r2SCAN meta-GGA run on a-InGaZnO4, O atom (bonded to 2 Ga and 1 Zn; 3.36 Å from the defect) at interstitial H (charge -1; as a hydroxyl; nearest metals Zn at 2.4 Å, Ga at 2.5 Å, Ga at 2.5 Å, In at 2.7 Å and Zn at 3.2 Å) (remark: not checked against measurements; a learned potential made the glass; metals trap two of the electrons, and in HSE06 such forms are almost never as stable as charge +1; includes a lasting rearrangement of the glass; without the cell's charged background, about 0.2 eV higher per unit of positive charge; with the core hole its sign may differ) finished: initial-state O 1s core-level binding energy shift relative to the O average in the defect-free film = 0.13 eV, initial-state O 1s core-level shift (CLS) from the same atom's binding energy in the pristine structure = 0.06 eV
HSE06 hybrid DFT run on V_O–F complex near the a-SiO2/a-InGaZnO4 interface, model 2, distance from interface 2 into the amorphous SiO2: 5.7 Å (remark: one site in one model; not checked against measurements) finished: DFT reaction energy of passivation against F2 molecules, EF at mid-gap in amorphous InGaZnO4 (negative values exothermic) = -4.63 eV, energy change on passivation from HF, evolving 1/2 H2, with the Fermi level at midgap of amorphous InGaZnO4 (exothermic < 0) = -1.72 eV
PBEsol (partly with r²SCAN force constants) + T-matrix and Boltzmann transport run on c-BN, Sn on the B site, defects of charge +1, ignoring scattering from mobile carriers (remark: the same calculation in r2SCAN missed its lab check on dopants that give free carriers; the defect's scattering is probably a little low; from a small supercell, whose images affect the defect strongly) finished: lattice thermal conductivity at 300 K for a defect concentration of 1 × 10¹⁷ cm⁻³ = 861 W m-1 K-1, phonon thermal conductivity at 300 K and a defect density of 1 × 10¹⁸ cm⁻³ = 821 W m-1 K-1, κph (T = 300 K, n_def = 1 × 10¹⁹ cm⁻³) = 665 W m-1 K-1, lattice thermal conductivity at 300 K for a defect concentration of 1 × 10²⁰ cm⁻³ = 312 W m-1 K-1, lattice thermal conductivity at 300 K for a defect concentration of 1 × 10²¹ cm⁻³ = 78.4 W m-1 K-1
rev-vdW-DF2 on r²SCAN+rVV10 geometries run on Zn2SiO4 (amorphous), reaction Si-O + H2O → Si-OH + H-O of one molecule with one Si-O bond, at a representative 1.62 Å Si–O bond, with the attacked Si coordinated by 4 O, and the leaving O by 1 Si and 2 Zn at 120° and 141° to that bond (remark: not checked against measurements; a learned potential made the glass; other bonds change too; the search is unsure in glasses with a metal) finished: energy of the molecular precursor state relative to the gas-phase molecule plus the empty glass = 0.45 eV
transition-state theory on ωB97M-V//r²SCAN+rVV10 run on amorphous Al2O3 surface with an OH density of 7.2 nm⁻², reaction OH* + PhPO3H2 → C6H6O3P* + H2O (PhPO3H2 = phenylphosphonic acid), 1.11 nm² supercell, gas pressure 10 Pa (remark: not checked against measurements; one patch of a glass that a learned potential made; the slab has a lower form; with estimated vibrations) finished: Arrhenius activation energy for product desorption into the gas phase at 250 °C = 0.96 eV, log10 k_des (k_des in s⁻¹) for the gaseous product at 250 °C = 7.2
r²SCAN-D4//ωB97X-D3(BJ) run on polar dissociation of an isolated Mo(CO)5(OH2) molecule to Mo(CO)4(OH2)⁻ and CO⁺ by electron impact (remark: not checked against measurements) finished: thermodynamic threshold (T = 0 K) = 14.06 eV
r²SCAN+rVV10//rev-vdW-DF2 run on SiBr2N(CH3)2(a) → SiBrN(CH3)2(a) + Br(a) on the Si-terminated (10-12) face of TaSi2 (remark: the same calculation in rev-vdW-DF2 missed its lab check) finished: Ea from the adsorbed reactant = 0.45 eV
ωB97M-V/C-PCM//B3LYP-D4 run on cleavage of the Si-N bond in Si(NHSiH3)2F-NHSiH3 (Si3N4 cluster model) by aqueous HF in the presence of acetic acid, 3 extra explicit H2O, [preassociated etchant] = 1 M, associative mechanism (remark: this method missed its lab check) finished: relative free energy of the product complex (PC) at 25 °C, with the sum of the isolated reactants set to zero = -30.9 kJ mol⁻¹
PW6B95-D3(BJ)//ωB97X-D3(BJ) run on the product complex of the gas-phase ligand exchange GaF3 + SiH2Cl2 → GaClF2 + SiH2ClF, singlet (remark: not checked against measurements) finished: enthalpy minus the summed enthalpies of the isolated reactants, all at 298 K = -127.5 kJ mol⁻¹
optB88-vdW on rev-vdW-DF2 geometries run on bare W(110), ordered monolayer of the phosphonic acid C12H27O3P (R-PO(OH)2 → RPO3* + H2, R = dodecyl), 4.72 molecules per nm², 1 per cell (remark: this kind of calculation missed its lab check; such changes were mostly too negative; noisy by about 0.05 eV) finished: ΔWF upon coating = -1.67 eV
ωB97X-D3(BJ) run on gaseous RuCpMe(CO)2⁻, doublet, anion of: dicarbonyl(cyclopentadienyl)(methyl)ruthenium finished: Hirshfeld partial charge on ruthenium = 0.30 e, Cp ligand charge (Hirshfeld) = -0.41 e, total Hirshfeld charge of the methyl group = -0.27 e, algebraically smallest Hirshfeld charge of an individual carbon monoxide ligand = -0.37 e, Hirshfeld charge of the most positive CO ligand = -0.25 e, Hirshfeld spin population on the Ru atom = 0.33
scalar-relativistic r²SCAN run on free pair of neutral potassium and molybdenum atoms, lowest electronic state found, unrestricted calculation finished: spin-squared expectation value ⟨S²⟩ at 0.25 Å = 3.80, spin-squared expectation value ⟨S²⟩ at 0.3 Å = 8.75, spin-squared expectation value ⟨S²⟩ at 0.35 Å = 3.77, spin-squared expectation value ⟨S²⟩ at 0.4 Å = 3.76, spin-squared expectation value ⟨S²⟩ at 0.45 Å = 3.75, spin-squared expectation value ⟨S²⟩ at 0.5 Å = 0.77
r²SCAN+rVV10 run on Zr-doped SrTiO3 perovskite (1 Zr replacing Ti per 4 f.u.), (111) film clamped to the lattice of SrRuO3, space group P1, pseudocubic axes a ≤ b ≤ c (remark: not checked against measurements; for one orientation of the dopants) finished: unit-cell dimension a = 3.916 Å, b-axis lattice constant = 3.924 Å, unit cell parameter c = 3.962 Å, V_cell/Z = 60.87 Å^3, avg. ∠M–X–M (X = anion linking MX₆ octahedra) = 167.0 deg, largest cell-angle deviation Δθ_max from 90° = 1.0 deg
transition-state theory on HSE06-D3(BJ)//r²SCAN+rVV10 run on amorphous SiO2 surface with an OH density of 4.1 nm⁻², MoCl5 adsorbed on a full inhibitor layer of tris(dimethylamino)(methyl)silane (bound by SiMe(NMe2)3 + H* → SiC5H15N2* + C2H7N; 1.4 per nm²), less one molecule per cell,, 1.45 nm² supercell, gas pressure 10 Pa (remark: not checked against measurements; one patch of a glass that a learned potential made; the slab has a lower form; with estimated vibrations) finished: log10 of the fractional coverage of physisorbed or chemisorbed intact molecules in equilibrium with the gas at 400 °C, not counting reactions = -4.7
LAK + Boltzmann transport with a constant mean free path run on Sr2Cu2O5 in Pbam, No. 55, crystal structure from r2SCAN, cell edges c, a, b in order of increasing length (remark: the same calculation in r2SCAN missed its lab check; it has a gap, or nearly one, in some functional, so may be no metal; the mean Hall coefficient's sign depends on the scattering that is assumed; so anisotropic that a polycrystal's value can lie far from the mean) finished: normal Hall coefficient at 295 K (low field along a, negative for n-type conduction) = -31.1 ×10⁻¹⁰ m³/C, initial slope dρ_H/dB of the ordinary Hall resistivity for B ∥ b at 295 K (negative if electron-like) = -13.4 ×10⁻¹⁰ m³/C, ordinary part of the weak-field Hall coefficient at 295 K for H//c (RH < 0 if electron-like) = 77.5 ×10⁻¹⁰ m³/C, 295 K ordinary Hall coeff. (low field, avg. over directions, − for electrons, + for holes) = 11.0 ×10⁻¹⁰ m³/C
r²SCAN+rVV10 run on bare Cu(111), reaction RuO4 → RuO3* + O* at a full inhibitor layer of pyridine (bound by pyridine → C5H4N* + ½ H2; 4.7 per nm²), less one molecule per cell,, 1.48 nm² cell finished: atoms-in-molecules (AIM) charge of the reacting Ru atom at the transition state = 1.51 e, atoms-in-molecules (AIM) charge of the reacting O atom at the transition state = -1.05 e